Simulation summary

| compound | space group | theory | avg. Im ε_inter for λ from 800 to 2500 nm |
|---|---|---|---|
| YZr₃Rh₄ | R3̄m | r²SCAN | 45 |
| Fe₅B₂ | Cmmm | r²SCAN | 38 |
| CaYRu₂Si₂ | P4mm | r²SCAN | 20 |
| Ta3In | P4/mmm | r²SCAN | 29 |
| La₂Pd₂GeAs | P6̄m2 | r²SCAN | 23 |
| Rh₄Ga₃Ge | P4/mmm | r²SCAN | 26 |
| NiRhGe2 | Pmn21 | r²SCAN | 21 |
| MnCoGe | P6̄2m | r²SCAN | 29 |
| Fe2Pt3Zn | P4/mmm | r²SCAN | 21 |
| ScMgGe | P6̄2m | r²SCAN | 21 |
| Sr₃Au₂Ge₂ | C2/m | r²SCAN | 17 |
| In15Sn4Bi | P4/mmm | r²SCAN | 59 |
| Ta₂Pd₄Pt | C2/m | r²SCAN | 25 |
| SrMo₂Ge₂C | P4/mmm | r²SCAN | 22 |
| Ta₅CrFe₄ | P4/mmm | r²SCAN | 34 |
| La₂PtSn₄ | Amm2 | r²SCAN | 23 |
| Sc₄Ru₃Ir | I4/mmm | r²SCAN | 9.0 |
| CsVSe₃ | C222₁ | r2SCAN+rVV10 | 4.4 |
| Y6Ge2As3Te | C2/m | r2SCAN+rVV10 | 15 |
| Mg₂Ru₂Sn | P4/mbm | r²SCAN | 17 |
| Sc4Ni3C5 | C2/m | r²SCAN | 29 |
| ZrPdAuAl | P6₃mc | r²SCAN | 23 |
| TaFeCoNi | Pmmm | r²SCAN | 27 |
| Y₂MgNi₂ | P4/mbm | r²SCAN | 45 |